First-principles data

Compound  Case  Functional  Remark  Result
surface obtained from bare a-Al2O3 by exchanging 9.9 O per nm² for 2 F apiece  reaction O(surface) + F2(g) → 2 F(surface) + 1/2 O2(g), cell area 1.11 nm²  r²SCAN+rVV10  not checked against measurements; a rebuilt layer, which a real surface needn't reach; one patch of a glass that a learned potential made; the slab may be too thin  mean reaction energy (from zero up to this coverage) -5.03 eV
hydroxylated m-ZrO2(-111) [4.5 bridging OH nm⁻², 3.0 OH nm⁻² → F]  reaction OH(surface) + 1/2 F2(g) → F(surface) + 1/2 O2(g) + 1/2 H2(g), cell area 1.33 nm²  rev-vdW-DF2//r²SCAN+rVV10  not checked against measurements  mean reaction energy (from zero up to this coverage) -0.77 eV
Si0.5Ge0.5(100) with 19.6 O atoms per nm² adsorbed onto its 2×1 phase of doubly H-occupied dimers (one H on each atom)  reaction O(g) → O(surface), cell area 1.23 nm²  RPBE//r²SCAN+rVV10  r2SCAN+rVV10 missed its lab check on metals; a rebuilt layer, which a real surface needn't reach; one random arrangement of the alloy  mean reaction energy (from zero up to this coverage) -6.06 eV
HF/In2O3(111) (bixbyite phase, coverage 6.8 nm⁻², clean starting surface)  reaction HF(g) → HF(surface, split or whole), cell area 1.78 nm²  RPBE//r²SCAN+rVV10  not checked against measurements; a rebuilt layer, which a real surface needn't reach  mean reaction energy (from zero up to this coverage) -0.87 eV; mean reaction energy (from 5.1 per nm² up to this coverage) -0.86 eV